Calculated properties

We ran r2SCAN+rVV10 on ZrO2:Be (3.12 cat%) in the monoclinic P21/c phase with compensating V_O on 1.56% of sites (in-plane lattice fixed to the polar phase's (001) plane at -2% biaxial strain, most stable orientation of this phase, one Zr31BeO63 special quasirandom structure) (remark: not checked against measurements) and found that its energy above the polar Pca2_1 film is -44.0 meV per formula unit.
We ran HSE06 on r2SCAN+rVV10 geometries on polar orthorhombic (Pca21) Hf0.5Zr0.5O2 (in-plane lattice fixed to the polar phase's (101) plane at -3% biaxial strain, most stable orientation of this phase, one Hf16Zr16O64 special quasirandom structure) (remark: not checked against measurements) and found that its energy above the polar Pca2_1 film is 0.0 meV per formula unit.
When Gd-doped antipolar orthorhombic Pbca ZrO2 with 12.5% Gd on the cation sites and 3.12% charge-compensating O vacancies on the O sites (in-plane lattice fixed to the polar phase's (001) plane at +2% biaxial strain, most stable orientation of this phase, one Zr28Gd4O62 special quasirandom structure) is calculated with HSE06 on r2SCAN+rVV10 geometries (remark: not checked against measurements; a more distorted form of the stress-free polar phase is lower), the energy above the polar Pca2_1 film is -19.1 meV per formula unit.
We ran r²SCAN on Hf0.5Zr0.5O2:Sr (6.25 cat%) in the monoclinic P21/c phase with compensating V_O on 3.12% of sites (in-plane lattice fixed to the polar phase's (111) plane at +2% biaxial strain, most stable orientation of this phase, one Hf15Zr15Sr2O62 special quasirandom structure) (remark: not checked against measurements) and found that its energy above the polar Pca2_1 film is -1.0 meV per formula unit.
We ran r2SCAN+rVV10 on La-doped antipolar orthorhombic Pbca HfO2 with 6.25% La on the cation sites and 1.56% charge-compensating O vacancies on the O sites (in-plane lattice fixed to the polar phase's (001) plane at +3% biaxial strain, most stable orientation of this phase, one Hf30La2O63 special quasirandom structure) (remark: not checked against measurements) and found that its energy above the polar Pca2_1 film is -25.5 meV per formula unit.
When non-polar orthorhombic (Pbcn) HfO2 with Sc on 6.25% of the cation sites and compensating vacancies on 1.56% of the O sites (clamped to the polar phase's (001) plane at -2% biaxial strain, in its own lowest orientation, one quasi-random Hf30Sc2O63 cell) is calculated with r2SCAN+rVV10 (remark: not checked against measurements), the energy above the polar Pca2_1 film is 50.2 meV per formula unit.
We ran r2SCAN+rVV10 on polar orthorhombic (Pca21) ZrO2 with Ga on 12.5% of the cation sites and compensating vacancies on 3.12% of the O sites (in-plane lattice fixed to the polar phase's (111) plane at 0% biaxial strain, most stable orientation of this phase, one Zr28Ga4O62 special quasirandom structure) (remark: not checked against measurements; the polar phase is strongly distorted; the best-oriented polar phase is strongly distorted) and found that its energy above the polar Pca2_1 film is -1.8 meV per formula unit.
When Sr-doped antipolar orthorhombic Pbca HfO2 with 6.25% Sr on the cation sites and 3.12% charge-compensating O vacancies on the O sites (in-plane lattice fixed to the polar phase's (111) plane at 0% biaxial strain, most stable orientation of this phase, one Hf30Sr2O62 special quasirandom structure) is calculated with r²SCAN (remark: not checked against measurements), the energy above the polar Pca2_1 film is -23.6 meV per formula unit.